DFT results

[LAK on r2SCAN geometries] amorphous indium-zinc oxide (1:1 In:Zn), Zn atom (neighbours O at 1.89, 1.97 and 2.06 Å; H at 1.60 Å; nearest metal Zn at 2.80 Å; 1.6 Å from the defect) at interstitial H (charge -1; as H on metal; nearest metals Zn at 1.6 Å, In at 2.0 Å, Zn at 2.4 Å, Zn at 2.7 Å and Zn at 3.1 Å) (remark: such values missed their lab check; a learned potential made the glass; usually not the lowest form at this charge; includes a lasting rearrangement of the glass; the sign means little, as η is near 1): ⁶⁷Zn quadrupolar coupling constant C_Q = -19.3 MHz, quadrupolar asymmetry parameter η_Q = 0.98